DFT results

With HSE06 on r2SCAN geometries, we obtain for an O atom (bonded to 1 Ga and 3 Zn; 3.37 Å from the defect) at an O vacancy (charge 0; the missing O was bonded to 1 In, 1 Ga and 2 Zn; nearest metals Ga at 1.7 Å, Zn at 1.7 Å, In at 2.6 Å, Zn at 2.8 Å and Ga at 3.7 Å) in a-InGaZnO$_{4}$ obtained at a quenching rate of 3 K ps⁻¹ (remark: such values missed their lab check; a learned potential made the glass; the sign means little, as η is near 1) a C_Q(¹⁷O) of -2.11 MHz.